crystal & case & theory & C–H bond length in the adsorbate [Å] & C–Si bond length in the adsorbate [Å] & length of the longest Si-H bond within the adsorbed species [Å] \\
\hline
SiH$_{3}$CH$_{3}$ adsorbed on the CH$_{3}$-precovered Si-terminated NiSi$_{2}$(111) surface (5.2 CH$_{3}$/nm²) & 1.15 nm² surface supercell & rev-vdW-DF2 & 1.10 & 1.88 & 1.50 \\